Compound, Case, Functional, Remark, a_iso(¹¹B) [MHz], Dipolar hyperfine coupling T of ¹¹B (A∥ = a_iso + 2T) [MHz]
zinc-blende BN, "manganese substituting for boron, charge +1, spin 1/2, about D2d symmetry, nucleus: B with 4 N at 1.54 to 1.57 Å, 2.62 Å from the atom with the most spin, mean of 8 alike", hybrid DFT (HSE06), in a test radical the isotropic part was over 25% off the all-electron value, 3.52, 1.54